First-principles data

| formula | symmetry | case | functional | remark | result |
|---|---|---|---|---|---|
| MnAu$_{14}$Ge | Amm2 | neutral vacancy on the Au sublattice (VAu) (site 4 of 7), 32-site supercell | DFT-PBEsol | doubtful | net spin moment of the cell 8.171 μB |
| Pd$_5$AgSi | P4/mmm | substitutional Mg impurity at the Ag site (MgAg), 1-in-4 replacement | HISS | - | density of states within about 0.4 eV of the Fermi level 0.241 states/eV per atom |
| HfMoSb | I4/mmm | neutral Mo-on-Sb antisite, 30-atom cell | DFT (r2SCAN) | - | mean outward shift of the defect site's first shell of neighbours -0.022 Å; largest shift of a host atom 0.162 Å |
| SiTe | - | Ga substituting for Si in a sheet, 1 in 18 | r²SCAN+D3(BJ)-ATM | doubtful | work function 4.52 eV |